Calculated properties

* amorphous SiO2 with 4.1 OH/nm², MoO2Br2 adsorbed on a full inhibitor layer of (dimethylamino)trimethylsilane (bound by SiMe3(NMe2) + H* → SiC3H9* + C2H7N; 2.8 per nm²), less one molecule per cell,, A = 1.45 nm² per cell: optB88-vdW//r2SCAN+rVV10 (remark: not checked against measurements; one patch of a glass that a learned potential made; the slab has a lower form) molecular ΔE_ads (negative for binding) -0.69 eV
* amorphous Al2O3 with 7.2 OH per nm², bis(cyclopentadienyl)dihydridomolybdenum adsorbed on a full inhibitor layer of (dimethylamino)trimethylsilane (bound by SiMe3(NMe2) + H* → SiC3H9* + C2H7N; 2.7 per nm²), 1.11 nm² cell: rev-vdW-DF2//r2SCAN+rVV10 (remark: not checked against measurements; one patch of a glass that a learned potential made; the slab has a lower form) molecular ΔE_ads (negative for binding) -0.59 eV
* bare Mo(110), MoCl5 adsorbed, 1.12 nm² cell: optB88-vdW//r2SCAN+rVV10 (remark: not checked against measurements; a lower, reacted state exists; its electronic state is in doubt) molecular ΔE_ads (negative for binding) -6.23 eV
* clean Cu(100) surface, HfCl4 adsorbed on a full inhibitor layer of (dimethylamino)trimethylsilane (bound by SiMe3(NMe2) → SiC5H14N* + ½ H2; 2.0 per nm²), A = 1.01 nm² per cell: r2SCAN+rVV10 (remark: not checked against measurements; it binds more strongly between the inhibitors) molecular ΔE_ads (negative for binding) -1.05 eV
* clean W(110) surface, W(CO)6 adsorbed, A = 1.13 nm² per cell: rev-vdW-DF2//r2SCAN+rVV10 (remark: this method missed its lab check on desorption; the adsorbed molecule has a nearly broken bond) molecular ΔE_ads (negative for binding) -4.77 eV
* clean Ru(0001) surface, bis(ethylcyclopentadienyl)ruthenium adsorbed on a full inhibitor layer of ethanol (bound by EtOH → C2H5O* + ½ H2; 5.7 per nm²), less one molecule per cell,, A = 1.57 nm² per cell: rev-vdW-DF2//r2SCAN+rVV10 (remark: not checked against measurements) molecular ΔE_ads (negative for binding) -0.61 eV
* amorphous HfO2 with 6.7 OH per nm², HfI4 adsorbed on a full inhibitor layer of bis(dimethylamino)dimethylsilane (bound by SiMe2(NMe2)2 + H* → SiC4H12N* + C2H7N; 1.7 per nm²), less one molecule per cell,, 1.19 nm² cell: optB88-vdW//r2SCAN+rVV10 (remark: not checked against measurements; one patch of a glass that a learned potential made) molecular ΔE_ads (negative for binding) -1.38 eV
* NH2/NH-terminated amorphous Si3N4 (4.3 NH2/nm², 4.3 NH/nm²), H2 adsorbed on a full inhibitor layer of CF3COOH (bound by CF3COOH + NH2* → C2O2F3* + NH3; 3.4 per nm²), A = 1.16 nm² per cell: HSE06-D3(BJ)//r2SCAN+rVV10 (remark: r2SCAN+rVV10 missed its lab check on layers' densities and losses; one patch of a glass that a learned potential made; the slab has a lower form) molecular ΔE_ads (negative for binding) -0.12 eV